Relaxed structures from a DFT study of the aqueous cleavage of the Si-Ge bond of SiH2-Ge on an edge of a ten-atom cage cut from silicon and capped with H, as on a (100) face, with Si elsewhere (a cluster model of SiGe) by HF; 3 further explicit waters

They can include metastable forms and fragments. Learned potentials proposed many of the starting structures.

The reactants' complex (1 F, 1 Ge, 23 H, 3 O and 9 Si atoms, singlet), relaxed in B3LYP-D4 in a continuum of water:
37
pbc="F F F"
Si -2.486 0.295 3.283
Si -2.723 -0.01 0.967
Si -1.74 -2.04 0.315
Si 0.518 -2.113 0.955
Si 0.708 -1.784 3.272
Si -0.216 0.287 3.883
Si 0.906 2.023 2.77
Ge 0.691 1.705 0.405
Si -1.64 1.748 -0.145
Si 1.676 -0.404 -0.156
F 2.936 0.737 -4.207
O -0.671 -0.25 -3.64
O 0.924 1.899 -3.549
O 1.566 -1.694 -4.376
H -3.194 -0.796 4.01
H -3.113 1.587 3.681
H -4.173 -0.024 0.612
H -2.481 -3.183 0.919
H -1.831 -2.169 -1.168
H 1.094 -3.441 0.591
H -0.003 -2.874 3.997
H 2.144 -1.837 3.666
H -0.092 0.469 5.359
H 0.325 3.336 3.163
H 2.345 2.026 3.153
H 1.422 2.84 -0.356
H -1.831 1.625 -1.615
H -2.219 3.052 0.283
H 1.637 -0.628 -1.623
H 3.103 -0.4 0.27
H 2.108 1.259 -3.907
H -1.043 -0.576 -2.806
H 0.06 -0.877 -3.863
H 1.002 2.282 -2.66
H 0.248 1.165 -3.481
H 1.865 -2.302 -3.682
H 2.18 -0.933 -4.322

The products' complex (1 F, 1 Ge, 23 H, 3 O and 9 Si atoms, singlet), relaxed in B3LYP-D4 in a continuum of water:
37
pbc="F F F"
Si -2.466 -2.267 1.714
Si -0.336 -2.685 0.819
Si -0.142 -1.599 -1.255
Si -0.583 0.706 -1.188
Si -2.611 1.097 -0.07
Si -2.77 0.041 2.021
Si -1.196 0.854 3.559
Ge 1.052 0.321 2.933
Si 1.27 -2 2.385
Si -0.827 1.471 -3.398
F -2.277 0.684 -3.754
O 1.177 2.598 -3.136
O 3.113 0.759 -2.98
O 3.427 -0.012 -0.372
H -3.514 -2.786 0.791
H -2.614 -2.98 3.014
H -0.18 -4.154 0.597
H 1.21 -1.842 -1.832
H -1.134 -2.223 -2.177
H 0.512 1.393 -0.456
H -3.723 0.583 -0.918
H -2.818 2.565 0.088
H -4.137 0.285 2.573
H -1.465 0.232 4.886
H -1.345 2.328 3.716
H 2.009 0.67 4.098
H 2.643 -2.277 1.878
H 1.082 -2.794 3.632
H 0.014 0.873 -4.457
H -1.262 2.867 -3.612
H 3.289 -0.967 -0.279
H 1.94 1.96 -3.045
H 1.23 3.183 -2.365
H 3.243 0.475 -2.042
H 1.47 1.184 1.723
H 3.982 1.069 -3.276
H 2.741 0.39 0.187

An intermediate (1 F, 1 Ge, 23 H, 3 O and 9 Si atoms, singlet), relaxed in B3LYP-D4 in a continuum of water:
37
pbc="F F F"
Si 1.673 0.599 -3.548
Si -0.196 1.412 -2.383
Si 0.492 1.926 -0.201
Si 1.306 0.047 0.953
Si 3.073 -0.861 -0.308
Si 2.478 -1.353 -2.523
Si 0.763 -2.946 -2.436
Ge -0.928 -2.078 -0.964
Si -1.839 -0.253 -2.238
Si -0.325 -1.565 1.485
F -0.086 -1.284 3.277
O -1.941 2.473 3.297
O -0.207 1.083 4.39
O -3.128 1.132 1.494
H 2.741 1.64 -3.583
H 1.303 0.306 -4.963
H -0.691 2.653 -3.052
H 1.59 2.935 -0.254
H -0.63 2.551 0.554
H 1.946 0.593 2.192
H 4.199 0.118 -0.295
H 3.574 -2.101 0.355
H 3.683 -1.838 -3.262
H 1.34 -4.218 -1.905
H 0.294 -3.25 -3.822
H -2.066 -3.16 -1.039
H -3.02 0.347 -1.543
H -2.306 -0.61 -3.611
H 0.076 -2.986 1.665
H -1.764 -1.21 1.666
H -2.603 2.715 3.969
H -1.189 1.861 3.764
H -2.423 1.933 2.555
H -0.159 0.177 3.983
H 0.669 1.478 4.247
H -2.973 1.492 0.605
H -2.727 0.242 1.477

An intermediate (1 F, 1 Ge, 23 H, 3 O and 9 Si atoms, singlet), relaxed in B3LYP-D4 in a continuum of water:
37
pbc="F F F"
Si 0.899 3.265 2.06
Si 0.553 1.296 3.286
Si -1.728 0.794 3.073
Si -2.426 0.496 0.849
Si -1.563 2.1 -0.638
Si 0.637 2.816 -0.226
Si 2.111 1.092 -0.811
Ge 1.512 -1.071 0.119
Si 1.856 -0.466 2.447
Si -1.994 -1.704 0.156
F -3.486 -2.443 0.163
O 0.032 -0.372 -3.71
O 1.716 -3.675 -1.964
O -0.081 -2.904 -3.509
H 2.276 3.789 2.3
H -0.05 4.325 2.51
H 0.808 1.58 4.735
H -2.531 1.908 3.659
H -2.076 -0.436 3.842
H -3.916 0.651 0.84
H -1.656 1.542 -2.021
H -2.477 3.28 -0.603
H 0.838 4.082 -1
H 3.5 1.52 -0.458
H 2.118 1.042 -2.314
H -0.056 -0.687 0.142
H 1.59 -1.629 3.353
H 3.289 -0.111 2.699
H -1.563 -1.878 -1.249
H -1.224 -2.545 1.1
H -0.946 -3.128 -3.119
H -0.685 0.059 -3.214
H 0.85 0.005 -3.34
H 1.763 -2.978 -1.249
H 0.671 -3.252 -2.84
H 1.47 -4.495 -1.504
H -0.031 -1.869 -3.564
